Calculated properties

We ran r²SCAN on a (010)-oriented triclinic LaAgSe2O8 surface (space group No. 2) (top layer O, then O and AgO, from the bulk band edges) and found that its electron affinity is 4.16 eV.
When a (10-11)-oriented hexagonal AuCaAs surface (space group No. 194) (top layer a half layer of Ca, then Au) is calculated with r²SCAN, the tensile surface stress averaged over directions is 0.6 N/m.
When substitutional P on the Si site in wurtz-stannite CdLi2SiS4 is calculated with HSE, the transition level above valence band (+1/-1) is 2.95 eV and the transition level below conduction band (+1/-1) is 0.92 eV.
We ran r²SCAN with HSE06 band edges on substitutional F on the O site in orthorhombic lithium tantalate (space group No. 62) (site 4c at 0.39 0.25 0.69) (remark: further charges may be stable) and found that its unpaired electrons (charge +1) is 0.00 and its unpaired electrons (charge 0) is 1.
We ran HSE on a (100)-oriented cubic perovskite rubidium cadmium fluoride surface (top layer CdF2, then RbF, from the bulk band edges) and found that its electron affinity is 2.20 eV.
When a (01-1)-oriented triclinic C18H10Cl8CuF4N2S2 surface (space group No. 2) (top layer H, then Cl, from the bulk band edges) is calculated with r²SCAN+rVV10, the ionization energy is 5.82 eV.
When a (100)-oriented monoclinic K3NpO4(OH)2·2H2O surface (space group No. 14) (top layer H, then O and K) is calculated with r²SCAN, the tensile surface stress averaged over directions is 0.1 N/m.
We ran r²SCAN with HSE06 band edges on H at an interstitial site in rhombohedral Sc6TeO12 (space group No. 148) (in the growth that favours it most) and found that its formation energy with Fermi level at valence band top (charge +1) is -1.88 eV and its formation energy with Fermi level at valence band top (charge -1) is 5.77 eV.
We ran r²SCAN with HSE06 band edges on substitutional F on the O site in thoreaulite (Ta2SnO6) (site 8f at 0.07 0.08 0.59) (remark: further charges may be stable) and found that its zero phonon line (hole capture at charge 0) is 2.60 eV, its relaxation energy (hole capture at charge 0) is 0.67 eV, its mean phonon energy (hole capture at charge 0) is 83 meV, its lower bound on the Huang Rhys factor (hole capture at charge 0) is 8.0, its classical barrier to nonradiative capture (hole capture at charge 0) is 1.40 eV and its emission peak if radiative (hole capture at charge 0) is 1.93 eV.
When a (100)-oriented melilite-type CoBa2Ge2O7 surface (top layer a half layer of CoO, then O, from the bulk band edges) is calculated with r²SCAN+U, the ionization energy is 5.18 eV.
When a (101)-oriented tetragonal Ir2SrGe2 surface (space group No. 139) (top layer a half layer of Sr, then Ir) is calculated with r²SCAN, the outer atoms move out from slab middle (Sr) is -0.09 Å.
When a native Se interstitial in tetragonal NbCu2AgSe4 (space group No. 111) (in the growth that favours it most) is calculated with r²SCAN+rVV10 with HSE06 band edges, the formation energy with Fermi level at valence band top (charge +2) is 1.68 eV, the formation energy with Fermi level at valence band top (charge +1) is 1.22 eV, the formation energy with Fermi level at valence band top (charge 0) is 1.58 eV, the formation energy with Fermi level at valence band top (charge -1) is 3.54 eV and the formation energy with Fermi level at valence band top (charge -2) is 6.10 eV.
We ran r²SCAN with HSE06 band edges on substitutional Al on the Zn site in monoclinic ordered ZnTe0.5S0.5 (space group No. 8) (site 2a at 0 0 0, in the growth that favours it most) and found that its formation energy with Fermi level at valence band top (charge +1) is -0.75 eV, its formation energy with Fermi level at valence band top (charge 0) is 1.32 eV and its formation energy with Fermi level at valence band top (charge -1) is 3.49 eV.
We ran r²SCAN+rVV10 with HSE06 band edges on substitutional La on the Ba site in orthorhombic CuYBaTe2Se (space group No. 63) (in the growth that favours it most) and found that its formation energy with Fermi level in mid gap is 0.46 eV.
When a Ta-on-Cu antisite defect in monoclinic Ta2Cu3Tl3S8 (space group No. 5) (site 4c at 0.13 0.25 0.68, in the growth that favours it most) is calculated with r²SCAN+rVV10 with HSE06 band edges, the formation energy with Fermi level in mid gap is 3.12 eV.
We ran r²SCAN+rVV10 with HSE06 band edges on a native Cl interstitial in rhombohedral ordered MgBr0.5Cl1.5 (space group No. 166) and found that its zero phonon line (electron capture at charge 0) is 4.01 eV, its relaxation energy (electron capture at charge 0) is 1.77 eV, its emission peak if radiative (electron capture at charge 0) is 2.23 eV and its emission width at 300 K (electron capture at charge 0) is 0.77 eV.
When N on C's site in ScAl3C3 (space group P63/mmc) (site 2d at 1/3 2/3 0.75, in the growth that favours it most) is calculated with r²SCAN with HSE06 band edges (remark: further charges may be stable), the formation energy with Fermi level at valence band top (charge +1) is -0.31 eV and the formation energy with Fermi level at valence band top (charge 0) is 0.43 eV.
When BaCaIr2Si2 (space group P4mm) is calculated with r²SCAN+rVV10, the volume is 23.5 Å³/atom.
We ran HSE on substitutional Al on the Ge site in orthorhombic CdGeAsP (space group No. 24) and found that its transition level above valence band (0/-1) is 0.02 eV and its transition level below conduction band (0/-1) is 1.03 eV.
When F on C's site next to P on C's site in 4H-SiC (space group P63mc) is calculated with HSE (remark: at or just beyond a band edge in HSE06), the transition level above valence band (0/-1) is 3.20 eV and the transition level below conduction band (0/-1) is -0.06 eV.
When a neutral Mo vacancy defect in tetragonal dimolybdenum nitride (Mo-rich) is calculated with r²SCAN, the defect formation energy is 0.69 eV.
We ran r²SCAN+U on a (0001)-oriented rhombohedral MnZrB2O6 surface (space group No. 148) (top layer a half layer of Mn, then BO3, from the bulk band edges) and found that its ionization energy is 5.01 eV.
When a native Ge interstitial in orthorhombic barium germanate (space group No. 19) is calculated with r²SCAN with HSE06 band edges, the transition level above valence band (+4/+2) is 1.84 eV, the transition level below conduction band (+4/+2) is 3.65 eV, the transition level above valence band (+2/-2) is 4.10 eV and the transition level below conduction band (+2/-2) is 1.39 eV.
We ran r²SCAN on a (010)-oriented monoclinic PtBiCa2O6 surface (space group No. 14) (top layer O, then O and CaO) and found that its outer atoms move out from slab middle (O) is -0.25 Å.